Formula & Space group & Case & Theory & Remark & Result \\
\hline
Hf3ZrO8 & Amm2 & uniaxial strain ε = +1% along [001] & MACE-MPA-0 (machine-learned potential) & - & volume 11 Å³ per atom \\
AsSbSe3 & R3m & - & DFT-r2SCAN & doubtful: it includes the strain energy of another functional's geometry & formation energy -0.1 eV per atom \\